DFT results

* breathing pyrochlore LiGaCr$_{4}$S$_{8}$: HSE06 calculated band gap 2.13 eV
* LiBeN [P2$_{1}$/c]: HSE06 calculated band gap 3.90 eV
* perovskite HoGaO$_{3}$: HSE06 (remark: 4f levels left out) calculated band gap 5.81 eV
* La$_{2}$Te$_{3}$ [R$\bar{3}$c]: r²SCAN+rVV10 calculated band gap 1.96 eV [measured: La2Te3 (I-43d): band gap 1.4 eV]
* MgIr$_{4}$B$_{3}$ [Pmmm]: r2SCAN calculated band gap 0.00 eV
* PaPuSe$_{4}$ [P4/mmm]: HSE06 calculated band gap 0.84 eV
* Ba$_{2}$PaOsO$_{8}$ [P$\bar{1}$]: HSE06 calculated band gap 1.65 eV
* CuPu3S6 [Cmc21]: HSE06 calculated band gap 0.58 eV
* argyrodite Ag$_{7}$PS$_{6}$: r2SCAN calculated band gap 1.34 eV
* (NO2)2(S3O10) [Cc]: HSE06 calculated band gap 4.03 eV
* C$_{6}$H$_{4}$ClCu$_{2}$N$_{5}$ [Cc]: HSE06 calculated band gap 2.44 eV
* NiP$_{2}$O$_{7}$ [P2$_{1}$]: HSE06 calculated band gap 2.03 eV
* Li$_{4}$Pu$_{3}$AsS$_{8}$ [R$\bar{3}$m]: HSE06 calculated band gap 1.98 eV
* CuAuF6 [P21/c]: HSE06 calculated band gap 1.17 eV
* Pm$_{2}$GeCl$_{2}$ [R$\bar{3}$m]: HSE06 (remark: 4f levels left out) calculated band gap 0.43 eV
* VAlB$_{4}$ [P6/mmm]: r2SCAN calculated band gap 0.00 eV
* C22H26Cd2N8O18 [P-1]: HSE06 calculated band gap 3.63 eV
* Rh$_{2}$PtZn [Cm]: HSE06 calculated band gap 0.00 eV
* La$_{3}$CuO$_{6}$ [P2/m]: r2SCAN calculated band gap 1.13 eV
* C$_{8}$H$_{8}$Br$_{2}$CoN$_{4}$ [I4$_{1}$22]: HSE06 calculated band gap 3.60 eV
* LaCeZn$_{2}$As$_{2}$O$_{2}$ [P4mm]: HSE06 calculated band gap 1.32 eV
* ZnInAlS$_{4}$ [I$\bar{4}$]: r2SCAN calculated band gap 2.58 eV
* CsGd(CO$_{3}$)$_{2}$ [P$\bar{1}$]: HSE06 calculated band gap 6.68 eV
* Ga$_{2}$AlCrO$_{6}$ [R3]: HSE06 calculated band gap 5.07 eV
* SrCaMg2Cl8 [P2/m]: r²SCAN+rVV10 calculated band gap 5.28 eV
* Cu$_{3}$S$_{2}$F$_{2}$ [P2$_{1}$/c]: r2SCAN calculated band gap 0.00 eV
* NaGaAs [C2/m]: HSE06 calculated band gap 0.67 eV
* U$_{3}$Pt$_{4}$ [R$\bar{3}$]: r2SCAN calculated band gap 0.00 eV
* La2Pd3Ge [Fmmm]: r2SCAN calculated band gap 0.00 eV
* CaPd$_{2}$PtB [P4mm]: r2SCAN calculated band gap 0.00 eV
* RbPdPSe4 [I4/mcm]: HSE06 calculated band gap 2.15 eV
* Mg$_{3}$IrGa [Pmmn]: r2SCAN calculated band gap 0.00 eV